Formula, Symmetry, Case, Method, Remark, Result
diamond cubic silicon, Fd-3m, "manganese interstitial (Mn_i), charge 0, spin 3/2, about C3v symmetry, nucleus: Si with 4 Si at 2.32 to 2.38 Å and 1 Mn at 2.48 Å, 2.48 Å from the atom with the most spin", r²SCAN on HSE06 geometries, -, N↑ − N↓ in the atom's Voronoi cell 0.042 electrons
IGZO (InGaZnO4), P2/m, "substitutional silver on the gallium site (Ag_Ga), Ga and Zn ordered in rows, charge -1, spin 1/2, about Cs symmetry, nucleus: Ag with 5 O at 2.09 to 2.23 Å, part of the defect and with the most spin", HSE06 hybrid DFT, -, N↑ − N↓ in the atom's Voronoi cell 0.500 electrons; local s-channel spin population (PAW-sphere projection) -0.003 electrons; p-projected spin magnetization within the atom's PAW sphere -0.005 electrons; Nd↑ − Nd↓ in the atom's PAW sphere 0.515 electrons
alpha-quartz SiO2, P3221, "F on O's site next to Sn on Si's site, charge 0, spin 1/2, about C1 symmetry, nucleus: Sn with 3 O at 1.93 to 1.97 Å, part of the defect and with the most spin", DD-PBE0 on HSE06 geometries, -, N↑ − N↓ in the atom's Voronoi cell 0.522 electrons
baddeleyite-type hafnium oxide, -, "fluorine-hydrogen pair (F_i–H_i), charge +1, spin 1/2, about C1 symmetry, nucleus: Hf with 7 O at 2.05 to 2.32 Å and 1 F at 2.22 Å, 2.21 Å from the atom with the most spin", PBEsol on HSE06 geometries, -, N↑ − N↓ in the atom's Voronoi cell -0.002 electrons
beta-Si3N4, P63/m, "interstitial Fe, charge 0, spin 1, about S6 symmetry, nucleus: Si with 4 N at 1.73 to 1.75 Å, 2.77 Å from the atom with the most spin, mean of 6 alike", PBEsol on HSE06 geometries, -, N↑ − N↓ in the atom's Voronoi cell -0.014 electrons
4H-SiC, P63mc, "interstitial N next to interstitial N, 4H polytype, charge +1, spin 1/2, about C1 symmetry, nucleus: Si with 2 N at 1.67 to 1.73 Å and 3 C at 1.79 to 2.24 Å, 1.67 Å from the atom with the most spin", DD-PBE0 on HSE06 geometries, this charge is never the stable one, N↑ − N↓ in the atom's Voronoi cell 0.009 electrons
zinc-blende GaAs, F-43m, "N on As's site next to a vacancy of Ga, charge -2, spin 1/2, about C1 symmetry, nucleus: Ga with 4 As at 2.44 to 2.47 Å, 2.44 Å from the atom with the most spin", DD-PBE0 on HSE06 geometries, -, N↑ − N↓ in the atom's Voronoi cell 0.009 electrons
carbon (C), Fd-3m, "copper substitutional (Cu_C), charge -1, spin 1, about C2v symmetry, nucleus: C with 3 C at 1.47 to 1.50 Å and 1 Cu at 1.77 Å, 1.77 Å from the atom with the most spin, mean of 2 alike", r²SCAN on HSE06 geometries, -, N↑ − N↓ in the atom's Voronoi cell 0.128 electrons
2H-aluminum nitride, -, "vacancy-hydrogen pair (V_Al–H_i), charge -1, spin 1/2, about Cs symmetry, nucleus: N with 3 Al at 1.80 to 1.82 Å, 3.36 Å from the atom with the most spin, mean of 2 alike", r²SCAN on HSE06 geometries, -, N↑ − N↓ in the atom's Voronoi cell 0.075 electrons
zinc blende indium phosphide, -, "indium–phosphorus divacancy (V_In–V_P), charge +1, spin 1/2, about Cs symmetry, nucleus: In with 4 P at 2.52 to 2.62 Å, 6.36 Å from the atom with the most spin, mean of 2 alike", PBEsol on HSE06 geometries, -, N↑ − N↓ in the atom's Voronoi cell 0.010 electrons
beta-gallium oxide, C2/m, "fluorine-vacancy pair (F_O–V_Ga), charge +1, spin 3/2, on the Ga site with 4 O at a mean 1.84 Å and the O site with 3 Ga at a mean 1.91 Å, about Cs symmetry, nucleus: Ga with 6 O at 1.91 to 2.06 Å, 3.42 Å from the atom with the most spin, mean of 2 alike", r²SCAN on HSE06 geometries, the ground state is unsure, N↑ − N↓ in the atom's Voronoi cell -0.007 electrons